DFT results

Within PBE0-D3(BJ)//ωB97X-D3(BJ), the gas-phase dissociation CF3I → CF3 + I (remark: not checked against measurements) is found to have a bond dissociation energy at 0 K of 2.22 eV. SiMe3F adsorbed on hydroxylated monoclinic HfO2(-111), with 2.3 terminal OH and 2.3 bridging OH per nm² (coverage 0.76 per nm², reacted: split into SiC3H9 (on O) and F (on Hf), 1 Si-F bond opened) was studied in ωB97M-V//r2SCAN+rVV10 (remark: not checked against measurements; other products may be lower), where its reactive adsorption energy from the gas (negative if exothermic) equals -1.51 eV. carbon diffusion in bulk body-centered cubic tungsten was studied in RPBE (remark: the same calculation in r2SCAN missed its lab check), where its energy of the substitutional C above the most stable state of C there equals 1.24 eV and its energy of the interstitial C above the most stable state of C there equals 0.00 eV. Within r2SCAN + T-matrix and Boltzmann transport, P incorporated on the N sublattice (P_N) in β-Si3N4 (P63/m, #176) (P_N at Wyckoff position 6h, q = 0, relaxed off-center, defect concentration 1 × 10²⁰ cm⁻³, T = 300 K, within the RTA) (remark: this method missed its lab check; may not be converged in the phonon mesh; this method makes the pure crystal's conductivity far too high) is found to have a phonon frequency (below which 50% of the heat is carried) of 3.2 THz and a phonon mean free path (below which 50% of the heat is carried) of 370 nm. gaseous GaMe2(acac) (name: (acetylacetonato)dimethylgallium) was studied in ωB97M-V without VV10//ωB97X-D3(BJ), where its dipole moment equals 3.05 D. Within LAK on r2SCAN geometries, a Zn atom (bonded to 4 O; 3.17 Å from the defect) at an O vacancy (charge +2; the missing O was bonded to 1 Ga and 3 Zn; nearest metals Zn at 2.1 Å, Zn at 2.4 Å, Ga at 2.5 Å, Ga at 2.9 Å and Zn at 3.2 Å) in amorphous oxide with a metal composition of In:Ga:Zn = 1:3:6 (remark: such values missed their lab check; a learned potential made the glass; the structure isn't a minimum in HSE06; includes a lasting rearrangement of the glass) is found to have a quadrupole coupling C_Q of ⁶⁷Zn of -30.5 MHz. A surface Ru atom (bonded to 6 Al and 4 Ru, and to 2 C of the adsorbate; 0.2 Å above the adsorbate-free surface's top heavy atom) beside reacted tricarbonyl(2,3-dimethylbutadiene)ruthenium (split into C8H10O2Ru (on Al and Ru) and CO (on Ru)) on clean RuAl(110) (adsorption density 1.00 nm⁻²) was studied in r2SCAN ΔSCF on r2SCAN+rVV10 geometries (remark: its lab check passed, but had no case like this; other products may be lower), where its core-level Ru 3d5/2 binding-energy shift (relative to the substrate's own line) equals 0.72 eV, its initial-state part of the Ru 3d5/2 shift (relative to the substrate's own line) equals 0.63 eV and its final-state (screening) part of the Ru 3d5/2 shift (relative to the substrate's own line) equals 0.09 eV. Cleavage on the (101) plane of In (I4/mmm) (body-centred tetragonal structure, cut between atomic planes 2.72 Å apart) was studied in r²SCAN (remark: in r2SCAN the structure is unstable, or nearly so, even before it's strained), where its traction (at a rigid opening of 1.05 Å) equals 3.44 GPa, its traction (at a rigid opening of 1.4 Å) equals 2.64 GPa, its traction (at a rigid opening of 1.9 Å) equals 1.80 GPa, its traction (at a rigid opening of 2.6 Å) equals 0.79 GPa and its traction (at a rigid opening of 3.6 Å) equals 0.23 GPa. a threefold-coordinated Si atom (C_3≡Si•) near the interface of SiO2 on polar 4H-SiC faces (0.8 Å into the 4H-SiC from interface 1, the Si face, (0001), of 4H-SiC against SiO2, total charge +1, reaction: Si-H → bare Si + H in a nearby bond) was studied in r²SCAN (remark: one path at one site in one model; a route with other bond changes is lower; an end point may not be fully relaxed; the same calculation in HSE06 missed its lab check), where its reverse barrier equals 0.04 eV. Within LAK on r2SCAN geometries, an O atom (neighbours Ga at 1.80 Å (which has 4 O), Zn at 1.86 Å (3 O), Zn at 1.91 Å (4 O); 2.9 Å from the defect) at interstitial H (charge 0; as H on metal; nearest metals Zn at 1.7 Å, Zn at 2.8 Å, Ga at 3.2 Å, Ga at 3.3 Å and Ga at 3.4 Å) in amorphous oxide of Ga and Zn in the atomic ratio 2:1 (remark: a learned potential made the glass; this form is never the stable one in HSE06) is found to have a net s spin on the atom (in its PAW sphere) of 0.001 electrons and a net p spin on the atom (in its PAW sphere) of 0.047 electrons. Within rev-vdW-DF2, the reaction Ru(cymene)(tmm)* + O* → Ru(CH2C(CH)CH2)(cymene)* + OH* on Ru(0001) (cymene: p-cymene, tmm: trimethylenemethane) (remark: this method puts whole depositions too far uphill) is found to have a reaction energy (each species adsorbed separately) of -2.17 eV. Within HSE06 on r2SCAN+rVV10 geometries, Si-doped monoclinic Hf0.5Zr0.5O2 (P21/c) with 6.25% of cation sites substituted (epitaxially strained to the (111) plane of the polar phase at +1% biaxial strain, in its own lowest-energy orientation, single Hf15Zr15Si2O64 SQS) (remark: not checked against measurements; the monoclinic phase is strongly distorted) is found to have a calculated band gap (counting any defect levels) of 5.67 eV. Within PBE0-D3(BJ)//ωB97X-D3(BJ), the gas-phase reaction SiCl3(CH2CH2CH3) + Si(OH)3(Si(OH)3) → Si(OH)3(SiCl2(CH2CH2CH3)) + SiCl(OH)3 (second reactant: a molecular model of an oxygen vacancy, which is an Si-Si bond; surface modeled: silica) (remark: not checked against measurements; another of the model's groups binds in the highest saddle, which may lie too low) is found to have an activation enthalpy at 298 K (from separated reactants, singlet path) of 192.2 kJ/mol. An O atom (bonded to 1 In and 2 Ga; 3.21 Å from the defect) at an O vacancy (charge +2; the missing O was bonded to 2 In and 1 Ga; nearest metals In at 2.3 Å, Ga at 2.9 Å, In at 3.0 Å, Ga at 3.7 Å and Ga at 3.8 Å) in InGaZnO4 (amorphous) was studied in HSE06 on r2SCAN geometries (remark: such values missed their lab check; a learned potential made the glass), where its quadrupole coupling C_Q of ¹⁷O equals 5.08 MHz. The reaction [C2H3O2]* + Hf(NMe2)4 → NMe2* + [C2H3O2]Hf(NMe2)3 (Hf(NMe2)4 = tetrakis(dimethylamido)hafnium) at a full inhibitor layer of acetic acid (bound by AcOH + OH* → C2H3O2* + H2O; 3.4 per nm²) on a-SiO2 with an OH site density of 4.1 sites/nm² (lateral cell area 1.45 nm², under 10 Pa of gas) was studied in transition-state theory on r2SCAN+rVV10 (remark: not checked against measurements; from a constrained structure, not a true saddle; one patch of a glass that a learned potential made; the slab has a lower form; with estimated vibrations), where its log10 of the net rate per site in s⁻¹, ignoring competing reactions (150 °C) equals 4.0, its log10 of the net rate per site in s⁻¹, ignoring competing reactions (250 °C) equals 2.7 and its log10 of the net rate per site in s⁻¹, ignoring competing reactions (350 °C) equals 1.4. Within RPBE on r2SCAN geometries, Ru solute in Hf (P63/mmc, #194) (remark: the same calculation in r2SCAN missed its lab check; this route is in doubt) is found to have an equilibrium activation energy of diffusion as an interstitial, from its most stable site of 1.76 eV. An O atom (neighbours Ga at 1.83 Å (which has 4 O), Ga at 1.85 Å (4 O), Ga at 1.99 Å (4 O); 2.99 Å from the defect) at an O vacancy holding one H (charge 0; as H on metal; the missing O was bonded to 3 Ga; nearest metals Ga at 1.9 Å, Ga at 2.0 Å, Ga at 2.4 Å, Ga at 3.4 Å and Ga at 3.6 Å) in Ga2O3 (amorphous) was studied in r²SCAN (remark: a learned potential made the glass; it may ionize in a larger cell; this form is never the stable one in HSE06), where its net s spin on the atom (in its PAW sphere) equals 0.020 electrons and its net p spin on the atom (in its PAW sphere) equals 0.027 electrons. the reaction Mo(PhEt)2* → Mo(cyclo[C(CHCH3)CHCHCHCHCH])(PhEt)* + H* on Mo(110) precovered with 4.6 NH per nm² (1.75 nm² cell, PhEt: ethylbenzene) was studied in r2SCAN+rVV10//rev-vdW-DF2 (remark: the same calculation in rev-vdW-DF2 missed its lab check on clean surfaces' barriers; any barrier to entering the layer is left out), where its energy of the transition state relative to the gas-phase reactant equals -1.19 eV. The As–B complex (As_C–B_C) in diamond (C) (ground-state configuration in each charge state) was studied in r²SCAN, where its lowest principal value of the elastic dipole (positive if it expands the crystal) (charge 0) equals 35.1 eV, its middle principal value of the elastic dipole (positive if it expands the crystal) (charge 0) equals 35.4 eV and its highest principal value of the elastic dipole (positive if it expands the crystal) (charge 0) equals 35.4 eV. Within r2SCAN-D4//PBE0-D3(BJ), the gas-phase reaction SiMe3(nPr) → SiMe3 + nPr is found to have a bond dissociation enthalpy at 298 K of 337.2 kJ/mol. Within HSE, F incorporated on the C sublattice (F_C) in zincblende SiC (ground-state configuration in each charge state) (remark: not checked against measurements) is found to have a transition level above the valence band top at a hydrostatic volume change of -1.5% (+3/+2) of 1.110 eV, a transition level above the valence band top at a hydrostatic volume change of +1.5% (+3/+2) of 1.095 eV, a transition level above the valence band top at +2% biaxial strain in the (001) plane in the most favourable orientation (+3/+2) of 0.932 eV and a transition level above the valence band top at +1% strain under uniaxial stress along [110] in the most favourable orientation (+3/+2) of 1.067 eV. Within LDA, an SnS-type monolayer of GeS (at -4% biaxial strain, relaxed from a polar start) (remark: not checked against measurements) is found to have a 2D stress along the armchair axis (positive if tensile) of -3.42 N/m and a 2D stress along the zigzag axis (positive if tensile) of -4.62 N/m. Within rev-vdW-DF2, the elementary step Al(Me-amd)(C2H5)* → Al(C2H5)* + Me-amd* on the Al/Sc-terminated Al3Sc (111) facet (Me-amd: N,N'-dimethylacetamidinate) (remark: this method puts whole depositions too far uphill) is found to have a reaction energy (each species adsorbed separately) of 0.02 eV. an overlayer of NH3 species on the ZrSi2(021) slab terminated by Si atoms (bulk axes c < a < b) (cell cross-section 0.92 nm^2) was studied in rev-vdW-DF2 (remark: not checked against measurements), where its mean adsorption energy per adsorbate (negative if bound) (1.1 per nm²) equals -0.96 eV, its mean adsorption energy per adsorbate (negative if bound) (2.2 per nm²) equals -0.87 eV, its mean adsorption energy per adsorbate (negative if bound) (3.3 per nm²) equals -0.77 eV, its mean adsorption energy per adsorbate (negative if bound) (4.4 per nm²) equals -0.70 eV, its mean adsorption energy per adsorbate (negative if bound) (5.5 per nm²) equals -0.61 eV and its mean adsorption energy per adsorbate (negative if bound) (6.6 per nm²) equals -0.53 eV.